Simulation summary

Sn6Ge5Si5 [P3m1, #156], As substitutional on Ge (As(Ge)) (site 3 of 5), 1 in 15 | DFT-PBEsol | computed gap between filled and empty levels 0.000 eV
TaNi2Te2 [Pnma, #62], freestanding sheet, 1 layer | rVV10 | computed band gap 0.00 eV
Zr2TiCu, (110) thin film, about 11 Å thick, with Au for the outermost Cu | DFT-PBEsol | computed band gap 0.00 eV
Ti2Sn3SSe9 [P1, #1] | optB88-vdW | density of states within about 0.4 eV of the Fermi level 0.401 states/eV per atom
ZrNi5B2(100) surface [Immm, #71], 5.1 Å film | HSE03 (remark: doubtful: it includes the strain energy of another functional's geometry) | surface energy 2.50 J/m2
Hf2Ni4ZnAl [P-3m1] | r2SCAN+rVV10 | computed band gap 0.00 eV
B2 WMo [Pm-3m, #221], Nb substitutional on W (Nb(W)), 25% Nb | DFT-PBEsol | density of states within about 0.4 eV of the Fermi level 0.510 states/eV per atom
NbTi2Si3C6 [P3m1], Sc substituting for Ti (site 1 of 2), 1 in 6 | hybrid DFT (HSE06) | substitution energy 0.32 eV